Computed values

Within r2SCAN, the (001) surface of Ca2MgIrO6 (P21/c) (remark: may be polar) is found to have a surface energy of 1.44 J/m². Within r2SCAN, the (111) face of SmSbS (No. 129) is found to have a surface energy of 0.59 J/m². Within r2SCAN, the (221) surface of TaMo2B2 (P4/mbm) is found to have a surface energy of 2.99 J/m². The (001) face of Tb5As4S (No. 87) was studied in r2SCAN, where its surface energy equals 0.74 J/m². Within r2SCAN, the (110) face of Rh5Ru4 (No. 139) is found to have a surface energy of 2.86 J/m². The (211) surface of Ta3Si2 (P4/mbm) was studied in r2SCAN+rVV10, where its surface energy equals 2.42 J/m². The (211) face of In4As3Se (No. 121) was studied in r2SCAN+rVV10, where its surface energy equals 0.52 J/m². The (100) surface of CdGa4O7 (C2/c) was studied in r2SCAN, where its surface energy equals 1.15 J/m². Within r2SCAN+rVV10, the (001) face of Gd5S7 (No. 12) is found to have a surface energy of 0.79 J/m². The (131) surface of Hf4O (Cmce) was studied in r2SCAN, where its surface energy equals 2.21 J/m². Within r2SCAN+U, the (100) face of gamma-Ni2SiO4 is found to have a surface energy of 1.62 J/m². The (131) face of Sn2Y (No. 63) was studied in r2SCAN, where its surface energy equals 0.88 J/m².